{"formula": "TlSbC2O6", "sg": "C2/c", "xc": "r2SCAN+rVV10", "distance to the convex hull [meV/atom]": 37, "E_coh [eV/atom]": 5.09, "mass per unit volume [g/cm3]": 5.14, "spin-orbit-corrected formation energy per atom [eV/atom]": -1.303}